Simulation summary

PBE run on Ba3HfZr2O9 [Cmmm] finished: average electron effective mass = 0.50 m_e